DFT results

* valentinite (Sb2O3), (001)-plane biaxial strain: +1.5%: DFT (PBEsol) electron band mass 0.54 mₑ
* monoclinic C1 Na2 O3 (C2/m), +1.5% (001) biaxial strain, out-of-plane dimension fixed: r2SCAN meta-GGA electron band mass 0.61 mₑ
* orthorhombic ordered Hf0.25Zr0.5Ti0.25O2 (C222), +3% (001) biaxial strain, out-of-plane dimension fixed: LAK electron band mass 1.16 mₑ
* 3R-WS2, (0001)-plane biaxial strain: -2.4%: PBE+D3(BJ) electron band mass 0.45 mₑ